Compound	Space group	Case	Method	Remark	Result
adlayer of SiH₃ on the Si-terminated (110) surface of Mo₃Si	-	surface cell area 1.35 nm²	RPBE//rev-vdW-DF2	not checked against measurements	average formation energy per adsorbate at a coverage of 0.7 nm⁻², relative to gas-phase SiH₄ and H₂ -0.67 eV; average formation energy per adsorbate at a coverage of 3.0 nm⁻², relative to gas-phase SiH₄ and H₂ -0.66 eV; average formation energy per adsorbate at a coverage of 3.7 nm⁻², relative to gas-phase SiH₄ and H₂ -0.47 eV; average formation energy per adsorbate at a coverage of 4.4 nm⁻², relative to gas-phase SiH₄ and H₂ -0.35 eV; average formation energy per adsorbate at a coverage of 5.9 nm⁻², relative to gas-phase SiH₄ and H₂ -0.23 eV
Si2ON2	Cmc21	Pd on Si's site	DD-RSH-CAM	-	nearest-neighbor Pd-O distance (charge state -4) 2.03 Å; Pd displacement from the ideal lattice site, charge state -4 0.84 Å
chromium–xenon neutral-atom pair in isolation	-	lowest state identified, spin-unrestricted SCF	scalar-relativistic MP2	less sure, as one determinant describes the pair poorly; unlike r2SCAN's	net number of unpaired electrons at 1.8 Å 6
CCHC* → CCC* + H* on Si-terminated TiSi(210) (b < c < a)	-	-	harmonic transition-state theory on rev-vdW-DF2	this method missed its lab check on barriers	log10 of the forward rate constant in s⁻¹ at 200 °C -2.4; log10 of the forward rate constant in s⁻¹ at 300 °C 0.4; log10 of the forward rate constant in s⁻¹ at 400 °C 2.3; log10 kb (s⁻¹ per site, unit coverages) at 300 °C 4.3
hydroxylated monoclinic ZrO2(-111), with 4.5 bridging OH per nm²	-	HfCl4 adsorbed on a full inhibitor layer of butanal (bound by butanal + H* → C4H9O*; 3.0 per nm²), less one molecule per cell,, 1.33 nm² cell	rev-vdW-DF2//r2SCAN+rVV10	not checked against measurements; includes a rearrangement of the surface	energy of molecular adsorption, with negative values meaning bound -2.46 eV
anatase titanium dioxide	-	interstitial lithium (Liᵢ) diffusion, path: the lowest for long-range travel, charge +1	r²SCAN	not checked against measurements	minimum eigenvalue of ΔPij = Pij(saddle) − ⟨Pij(ground state)⟩, averaged over orientations, P being the elastic dipole tensor (positive for expansion) -4.5 eV; second-largest eigenvalue of the migration dipole tensor P_sad − ⟨Pgs⟩, ground state averaged over its orientations, positive sign for dilation 1.4 eV; maximum eigenvalue of the elastic dipole difference P_saddle − ⟨Pgs⟩, with ⟨ ⟩ the average over orientations (positive = expansive) 4.0 eV
substitutional Ru at a top-layer Al site of the Al-terminated RuAl(100) surface	-	-	BEEF-vdW on rescaled rev-vdW-DF2 geometries	the same calculation in rev-vdW-DF2 missed its lab check on pure metals; magnetic, but relaxed without spin	substitution energy E_sub (Ru on the Al site, elemental solid reference states) 2.61 eV
SnCl₄ on the bare copper (111) surface	-	coverage 1.14 per nm², reacted: split into SnCl2 (on Cu) and 2 × Cl (on Cu), 2 Sn-Cl bonds opened	rev-vdW-DF2	the same calculation in r2SCAN+rVV10 missed its lab check	E_ads for reactive adsorption from the gas phase (negative if exothermic) -3.21 eV
the aqueous cleavage of the Si-H bond of SiHF2-H by OH⁻	-	3 further explicit waters, etchant at 1 mol/L, associative path	ωB97M-V/C-PCM//B3LYP-D4	this method missed its lab check	ΔG(separated reactants → reactant complex) at 25 °C 33.1 kJ/mol; free-energy difference at 25 °C (first intermediate, an adduct, minus separated reactants) -66.6 kJ/mol; G(TS2) − G(separated reactants) for the Si–H bond-breaking step at 25 °C 9.7 kJ/mol; Gibbs free energy of the second intermediate (bond cleaved, new group on the central atom) relative to the separated reactants at 25 °C 1.6 kJ/mol; ΔG of the product complex vs. separated reactants (25 °C) -162.1 kJ/mol
boron-doped wurtzite Al₀.₆₇Sc₀.₃₃N (16.7% of cation sites)	-	(0001) layer biaxially strained by -2%, one Al₂₄Sc₁₆B₈N₄₈ quasirandom cell, no configurational averaging	r2SCAN+rVV10	not checked against measurements	open-circuit LA velocity along c, vL^D 8.86 km/s
diamond cubic Si	Fd-3m	B on Si's site next to Pt on Si's site, charge +1, C3v symmetry	r²SCAN	-	mean bond length d_B–Si from the defect B to its 3 nearest Si atoms (64-atom host supercell, 1×1×1 k-mesh) 2.090 Å; total magnetic moment (spin contribution) 0 Bohr magnetons
amorphous In-Ga-Zn oxide (In:Ga:Zn = 5:1:6)	-	O atom (bonded to 1 In and 2 Ga; 3.41 Å from the defect) at an O vacancy holding one H (charge -1; as H on metal; the missing O was bonded to 2 In and 2 Zn; nearest metals Zn at 2.0 Å, Zn at 2.1 Å, In at 2.1 Å, In at 2.3 Å and In at 3.7 Å)	HSE06 on r2SCAN geometries	such values missed their lab check; a learned potential made the glass; metals trap two of the electrons, and in HSE06 such forms are almost never as stable as charge +1; includes a lasting rearrangement of the glass	¹⁷O NMR quadrupolar coupling parameter C_Q 6.04 MHz
β-Si3N4(0001) with 6.0 OH and 6.0 NH per nm², after replacing 6.0 OH per nm² by F	-	reaction OH(surface) + HF(g) → F(surface) + H2O(g), 1.50 nm² cell	RPBE//r2SCAN+rVV10	not checked against measurements; the starting surface has a lower form	mean differential reaction energy over the range from zero to this coverage -0.46 eV; average reaction energy from 4.0 per nm² to this coverage -0.44 eV
[Pt(OH)₂(H₂O)₂] (solvent: water)	-	SP-4 geometry, singlet spin state	B3LYP-D4/C-PCM with no outer waters	-	shortest Pt–O(hydroxide) distance 1.982 Å; largest Pt–O(hydroxido) bond distance 1.987 Å; platinum–water bond length 2.116 Å
CH3CH2OH adsorbed on Mo(110)	-	-	rev-vdW-DF2	-	ΔZPE of adsorption 0.03 eV; net adsorbate charge (Bader partitioning of the electron density) -0.06 e; Δφ on adsorption at 1.12 nm² per adsorbate -0.90 eV; highest harmonic wavenumber of the adsorbate 3341 1/cm
hydrogenated amorphous silicon (a-Si:H) containing 10% hydrogen (H₁₂Si₁₀₈ supercell)	-	one NO molecule, energetically preferred site in one glass model, centered 2.53 Å from the nearest atom of the unperturbed network, closest approach N–Si at 2.02 Å, guest at rest	r2SCAN+rVV10	a learned potential made the glass; the search can miss sites where the gas takes an electron or reacts; for the intact gas, which may also react with the glass; the gas is partly an ion, which semilocal DFT favours	sum of the net Bader charges of the molecule's atoms -0.76 e; fraction of the gas-phase spin moment remaining localized on the molecule 0.85; molecular bond length 1.223 Å; maximum displacement magnitude among the glass matrix atoms 0.14 Å; deformation energy of the glass 0.15 eV
gas-phase dissociative ionization e⁻ + ZnEt(nPr) → Zn(nPr)⁺ + C2H5 + 2 e⁻	-	-	B2GP-PLYP-D3(BJ)//ωB97X-D3(BJ)	not checked against measurements	reaction threshold energy from thermochemistry at 0 K 9.54 eV
alpha-MoSi2	I4/mmm	Nb on Mo's site	RPBE	not checked against measurements	Ω_rel 3.3 Å^3; dE_f/dε for biaxial strain in the (001) plane, tension positive -28 meV/%; formation energy change per unit tensile strain under [100] uniaxial stress -10 meV/%
Ga-doped SiGe (F-43m, 2.2×10²⁰ cm⁻³, 0.926% of Si sites substituted)	-	ordered alloy, neutral dopants in a periodic supercell, undoped r2SCAN lattice parameters, without SOC	TASK on r2SCAN geometries	not checked against measurements	VBM position above EF in the charged, jellium-compensated undoped cell with the same hole count 0.153 eV
splitting of the silicon model compound Si(SiH₃)₂(OH)-SiH₃ at the Si-Si bond by HF in water	-	3 extra explicit H2O, [etchant] = 1 M, associative pathway	DLPNO-CCSD(T)/CBS//B3LYP-D4 plus ωB97M-V/SMD solvation	this method missed its lab check	Gibbs free energy of activation ΔG‡ at 25 °C for the greatest climb from the reactants or any previously reached minimum 105.8 kJ/mol; log10 k (Eyring, per bond, k in s⁻¹, 25 °C, 1 M etchant) -5.7
Nb (niobium)	Im3̄m	freestanding (100) thin film (t = 2.99 nm), 18 monolayers	r²SCAN	-	electronic density of states at the Fermi energy, N(EF) 1.22 states/(eV atom)
gas-phase dissociative electron attachment e⁻ + AlMe(NH3) → Al(NH3) + CH3⁻	-	-	ωB97M-V//ωB97X-D3(BJ)	not checked against measurements; a structure keeps a stray imaginary mode	reaction threshold energy from thermochemistry at 0 K 3.00 eV
atomic F adsorbed on α-cristobalite SiO2(101) with 4.9 OCH3 per nm²	-	coverage 0.61 per nm², reacted: HF (with H from the surface, unbound)	ωB97M-V//r2SCAN+rVV10	not checked against measurements; other products may be lower	E_ads for reactive adsorption from the gas phase (negative if exothermic) -2.01 eV
Rh(CH₃NC(CH₃)NCH₂) fragment adsorbed on the (111) surface of rhodium	-	-	rev-vdW-DF2	-	Rh–N bond length in the adsorbate 2.13 Å